{"formula": "TaPd₂Te₂ bilayer", "xc": "r²SCAN+rVV10", "remark": "this method failed a lab check: work of separation", "W_sep [J m-2]": 0.369}
{"formula": "magnesium(0001) on Nb₃Pt(111)", "xc": "r²SCAN+rVV10", "ideal work of separation [J m-2]": 2.63, "shortest film–substrate distance [Å]": 2.52, "contact potential difference Φ(Mg) − Φ(Nb₃Pt) [eV]": -0.113}
{"formula": "dimolybdenum carbide (010) on Ba₄Sb₂O(101)", "xc": "r²SCAN+rVV10", "remark": "this method failed a lab check: work of separation", "ideal work of separation [J m-2]": 1.65}
{"formula": "scandium monosulfide (100) on aluminum arsenide (100)", "xc": "r²SCAN+rVV10", "remark": "this method failed a lab check: work of separation", "ideal work of separation [J m-2]": 0.935}
{"formula": "tantalum monoboride (010) on barium hexafluorostannate (101̄0)", "xc": "r²SCAN+rVV10", "remark": "this method failed a lab check: work of separation", "ideal work of separation [J m-2]": 2.52}
{"formula": "β-W(110) on indium phosphide (110)", "xc": "r²SCAN+rVV10", "remark": "this method failed a lab check: work of separation", "ideal work of separation [J m-2]": 3.26}
{"formula": "film of cadmium(0001) on dititanium nitride (101)", "xc": "r²SCAN+rVV10", "ideal work of separation [J m-2]": 2.15, "work of adhesion Wad (at most 2γ_metal) [J m-2]": 0.919, "equilibrium contact angle [degrees]": 0, "interfacial distance [Å]": 1.95}
{"formula": "lithium hydride (100) on tetragonal barium titanate (100)", "xc": "r²SCAN+rVV10", "ideal work of separation [J m-2]": 1.54, "shortest film–substrate distance [Å]": 1.95, "interfacial dipole energy [eV]": -0.426}
{"formula": "tin monoxide (001) on hafnium disulfide (0001)", "xc": "r²SCAN+rVV10", "ideal work of separation [J m-2]": 0.259, "shortest film–substrate distance [Å]": 3.61, "interfacial dipole energy [eV]": -1.24}
{"formula": "P63/mmc Os(0001) on Cmcm ZrSi2(021)", "xc": "r²SCAN+rVV10", "ideal work of separation [J m-2]": 4.66, "shortest film–substrate distance [Å]": 2.28, "contact potential difference Φ(Os) − Φ(ZrSi₂) [eV]": 0.477}
{"formula": "dysprosium(101̄0) on tantalum oxynitride (100)", "xc": "r²SCAN+rVV10", "remark": "this method failed a lab check: work of separation", "ideal work of separation [J m-2]": 2.97}
{"formula": "antimony(0001) on molybdenum mononitride (112̄0)", "xc": "r²SCAN+rVV10", "ideal work of separation [J m-2]": 1.44, "shortest film–substrate distance [Å]": 2.76, "contact potential difference Φ(Sb) − Φ(MoN) [eV]": 0.0841}
{"formula": "P-3m1 CaCd2P2(0001) on R-3m Ca2AsI(0001)", "xc": "r²SCAN+rVV10", "ideal work of separation [J m-2]": 0.223, "shortest film–substrate distance [Å]": 3.12, "interfacial dipole energy [eV]": 0.721}
{"formula": "AlB2-type yttrium disilicide (101̄1) on bismuth ferrite (112̄0)", "xc": "r²SCAN+rVV10", "remark": "this method failed a lab check: work of separation", "ideal work of separation [J m-2]": 2.01}
{"formula": "I4/mmm MoSi2(101) on C2/m SrBi2O4(100)", "xc": "r²SCAN+rVV10", "remark": "this method failed a lab check: work of separation", "ideal work of separation [J m-2]": 0.614}
{"formula": "nickel monoaluminide (111) on chromium germanium telluride (0001)", "xc": "r²SCAN+rVV10", "remark": "this method failed a lab check: work of separation", "ideal work of separation [J m-2]": 1.45}
{"formula": "Fm-3m Cu(100) on P4/nmm SnO(001)", "xc": "r²SCAN+rVV10", "remark": "this method failed a lab check: work of separation", "ideal work of separation [J m-2]": 1.25}
{"formula": "film of bismuth(0001) on Zr-terminated zirconium tin carbide (0001)", "xc": "r²SCAN+rVV10", "ideal work of separation [J m-2]": 1.65, "work of adhesion Wad (at most 2γ_metal) [J m-2]": 0.622, "equilibrium contact angle [degrees]": 0, "interfacial distance [Å]": 2.53}
{"formula": "I4/mmm Pt2Si(112) on P4/mmm FePt(001)", "xc": "r²SCAN+rVV10", "ideal work of separation [J m-2]": 3.99, "shortest film–substrate distance [Å]": 2.28, "contact potential difference Φ(Pt₂Si) − Φ(FePt) [eV]": 0.766}
{"formula": "P4/mmm CoPt(001) on P2/c YTaO4(001)", "xc": "r²SCAN+rVV10", "remark": "this method failed a lab check: work of separation", "ideal work of separation [J m-2]": 1.69}
{"formula": "BaZrN₂(001) on barium stannate (100)", "xc": "r²SCAN+rVV10", "ideal work of separation [J m-2]": 3.44, "shortest film–substrate distance [Å]": 2.15, "interfacial dipole energy [eV]": -2.67}
{"formula": "film of molybdenum(110) on Zr-terminated calcium zirconate (010)", "xc": "r²SCAN+rVV10", "remark": "this method failed a lab check: a work of adhesion's change between two substrates", "ideal work of separation [J m-2]": 1.91, "work of adhesion Wad (at most 2γ_metal) [J m-2]": 1.91, "equilibrium contact angle [degrees]": 116}
{"formula": "ruthenium diphosphide (101) on germanium(110), coincidence cell 2", "xc": "r²SCAN+rVV10", "ideal work of separation [J m-2]": 2.05, "shortest film–substrate distance [Å]": 2.32, "interfacial dipole energy [eV]": 0.380}
{"formula": "silver iodide (110) on copper indium sulfide (110), coincidence cell 2", "xc": "r²SCAN+rVV10", "ideal work of separation [J m-2]": 0.358, "shortest film–substrate distance [Å]": 2.43, "interfacial dipole energy [eV]": 0.0732}
{"formula": "tantalum monoboride (010) on InGaP₂(112) [zincblende (110)]", "xc": "r²SCAN+rVV10", "remark": "this method failed a lab check: work of separation", "ideal work of separation [J m-2]": 3.45}
{"formula": "osmium diphosphide (101) on germanium(110), coincidence cell 2", "xc": "r²SCAN+rVV10", "ideal work of separation [J m-2]": 2.09, "shortest film–substrate distance [Å]": 2.32, "interfacial dipole energy [eV]": 0.390}
{"formula": "zirconium monosilicide (001) on cesium oxide (0001)", "xc": "r²SCAN+rVV10", "remark": "this method failed a lab check: work of separation", "ideal work of separation [J m-2]": 0.418}
{"formula": "aluminum tantalate (010) on bismuth tantalate (110)", "xc": "r²SCAN+rVV10", "ideal work of separation [J m-2]": 1.80, "shortest film–substrate distance [Å]": 1.78, "interfacial dipole energy [eV]": 0.235}
{"formula": "Pnnm RuP2(010) on P42/mnm SnO2(100)", "xc": "r²SCAN+rVV10", "ideal work of separation [J m-2]": 2.01, "shortest film–substrate distance [Å]": 1.55, "interfacial dipole energy [eV]": -0.980}
{"formula": "zinc oxide (101̄0) on tantalum oxynitride (100)", "xc": "r²SCAN+rVV10", "ideal work of separation [J m-2]": 1.03, "shortest film–substrate distance [Å]": 1.89, "interfacial dipole energy [eV]": -0.455}
{"formula": "TiAlN₂(110) [rock salt (100)] on boron suboxide (101̄1)", "xc": "r²SCAN+rVV10", "remark": "this method failed a lab check: work of separation", "ideal work of separation [J m-2]": 2.66}
{"formula": "β-W(110) on lutetium stannate (110)", "xc": "r²SCAN+rVV10", "remark": "this method failed a lab check: work of separation", "ideal work of separation [J m-2]": 2.44}